We ran r2SCAN on FePt in C2/m and found that its calculated energy band gap is 0.00 eV. Experimentally, FePt (P4/mmm) has a band gap of 0 eV (metallic, no gap). We ran HSE06+D3(BJ) on a 2D sheet of orthorhombic In2S3 (indium sulfide) in Pbam, orthorhombic (2 monolayers) and found that its calculated minimum vertical band gap is 2.509 eV and its harmonic average of the effective mass of holes over crystal directions is 0.547 m₀. Measurements on bulk In2S3 (β, tetragonal, spinel type, I41/amd) find a smallest direct gap of 2.03 eV. We ran GAM on the (100) surface of tetragonal B2C2Ca in I4/mcm, tetragonal (5.3 Å slab) and found that its conduction band minimum below the vacuum level is 2.73 eV. When the (001) surface of Ni3Ge4 in C2/m (9.3 Å film) is calculated with HISS, the workfunction is 4.56 eV.